Computed values

formula & system & method & remark & Fermi-level-independent charge state in the band gap of amorphous InGaZn4O7 [e] \\
\hline
W-on-Zn substitutional defect near the amorphous Al2O3/amorphous InGaZn4O7 heterointerface & distance from interface 1 into the amorphous InGaZn4O7: 2.7 Å & TASK & one site in one model; shallow levels aren't counted & 4 \\